Compound; Space group; Case; Functional; Result
orthorhombic Ru5NiGe3Si3; Imm2, orthorhombic; +2.4% [010] uniaxial strain, lateral dimensions fixed; r2SCAN; "density of states within about 0.4 eV of the Fermi energy 0.404 states/eV per atom; ΔE vs. the undeformed cell 6.930 meV/atom; σ (uniaxial, tension positive) 7.082 GPa"
monoclinic Hf3Zr4N7; C2/m, monoclinic; (100) biaxial strain, ε = +1%; LDA; "density of states within about 0.4 eV of the Fermi energy 0.305 states/eV per atom; ΔE vs. the undeformed cell 3.597 meV/atom; mean in-plane stress σ_∥ (positive = tensile) 4.962 GPa"
orthorhombic Fe2CoPt; Amm2, orthorhombic; -; LDA; "density of states within about 0.4 eV of the Fermi energy 1.192 states/eV per atom; spin polarization ratio near the Fermi energy -32.94 %; maximum local spin moment 2.639 Bohr magnetons"
MgZn2-type ZrRu2; -; -; PBE; density of states within about 0.4 eV of the Fermi energy 1.031 states/eV per atom
trigonal MgSnO2; P3m1, trigonal; lattice parameters set to MgZnO2 values; PBE; density of states within about 0.4 eV of the Fermi energy 0.075 states/eV per atom
trigonal HfW3Mo2N6; P-3m1, trigonal; -; LDA; density of states within about 0.4 eV of the Fermi energy 0.383 states/eV per atom
monoclinic TiNb2N3; C2/m, monoclinic; (001) biaxial strain, ε = +0.5%; PBEsol; "density of states within about 0.4 eV of the Fermi energy 0.441 states/eV per atom; ΔE vs. the undeformed cell 0.912 meV/atom; mean in-plane stress σ_∥ (positive = tensile) 2.817 GPa"
cubic Si8Ge7C; F-43m, cubic; -; RPBE; density of states within about 0.4 eV of the Fermi energy 0.089 states/eV per atom
monoclinic Hf3Nb3C2N4; Cm, monoclinic; -; r2SCAN; "density of states within about 0.4 eV of the Fermi energy 0.323 states/eV per atom; relative energy taking the C2/m atomic ordering with 50% unlike-species pairs as zero -5.096 meV/atom"
orthorhombic Ta2C3; Pnma, orthorhombic; -; PBEsol; density of states within about 0.4 eV of the Fermi energy 0.232 states/eV per atom
monoclinic TiSnS4; C2/m, monoclinic; -; LDA; density of states within about 0.4 eV of the Fermi energy 0.255 states/eV per atom
NbW3S8; P-6m2; -1% biaxial strain in the (0001) plane; PBE+D3(BJ); "density of states within about 0.4 eV of the Fermi energy 0.189 states/eV per atom; ΔE vs. the undeformed cell 3.378 meV/atom; mean in-plane stress σ_∥ (positive = tensile) -2.965 GPa"